Calculated properties

1. hexagonal ZrIrSn [P-62c], substitutional cadmium on the tin site (CdSn), 1-in-12 replacement: r²SCAN+SOC (remark: doubtful: it includes the strain energy of another functional's geometry) substitution energy E_sub 0.9 eV
2. tetragonal ordered Ga0.8Al0.2Sb [I-4m2], substitutional tellurium on the antimony site (TeSb) (site 1 of 3), 1-in-15 replacement: DFT-LDA (remark: doubtful: it includes the strain energy of another functional's geometry) substitution energy E_sub 0.4 eV
3. V2O3 [Ia-3], Mn substituting for V (site 1 of 2), 1 in 16: r2SCAN meta-GGA (remark: doubtful: the reference from which the result counts may be unsound) substitution energy E_sub 1.2 eV
4. tetragonal ZrV2B2 [I4/mmm], substitutional niobium on the vanadium site (Nb_V), 1-in-10 replacement: DFT (PBEsol) substitution energy E_sub 0.7 eV